Calculated properties

HSE06 ΔSCF on r²SCAN+rVV10 geometries predicts that a surface Hf atom (bonded to 5 O, and to O of the adsorbate; 1.1 Å below the adsorbate-free surface's top heavy atom) beside intact adsorbed CF3COOH on bare monoclinic HfO2(-111) (coverage 0.76 per nm²) (remark: its lab check passed, but had no case like this; at best metastable, as a reacted form is lower; a bond of the surface opens; less sure for a transition metal in a compound) has a XPS chemical shift of Hf 4f7/2 from the substrate component of -0.02 eV.